Simulation summary

ordered Sc0.5In0.5N [No. 65] was studied in PET-OMat-S (machine-learned potential), where its bulk modulus B equals 179 GPa. Within DFT (PBEsol), Y2Sc4InN7 [No. 107] is found to have a bulk modulus B of 185 GPa. Ti2N2O [No. 36] was studied in DFT (PBEsol), where its bulk modulus B equals 104 GPa. ordered ZnSe0.75S0.25 [No. 221] was studied in optB88-vdW, where its bulk modulus B equals 75 GPa. Within PET-OMat-S (machine-learned potential), Ga7P3Sb4 [Imm2] is found to have a bulk modulus B of 54 GPa. NbW4GeSi9 [No. 107] was studied in MACE-MPA-0 (machine-learned potential), where its bulk modulus B equals 267 GPa. Within PET-OMat-S+D3(BJ) (machine-learned potential), NaMg4LaSb4 [No. 10] is found to have a bulk modulus B of 42 GPa. ZnTlAlO4 [R3m] was studied in DFT (PBE), where its bulk modulus B equals 148 GPa.